First-principles data

Be(BH4)2 in C2/c by r2SCAN+rVV10 shifted to the HSE06 gap -> refractive index at 589 nm (nearly perpendicular to the bc plane) 1.60, refractive index at 589 nm (along b) 1.66, refractive index at 589 nm (at 3° from c) 1.70
KBiHgS3 in P21/m by r2SCAN shifted to the HSE06 gap with spin–orbit coupling -> refractive index at 589 nm (at 18° from c) 2.74, refractive index at 589 nm (at 29° from a) 3.00, refractive index at 589 nm (along b) 3.35